Calculated properties

1. orthorhombic GeSi₂ (Imm2): GGA-PBEsol (remark: without LO-TO splitting) highest Γ-point phonon frequency 479 cm-1
2. tetragonal LuYAl₂O₆ (P4/mmm), at 4.5 GPa: GGA-PBEsol volume strain εV -1.965 %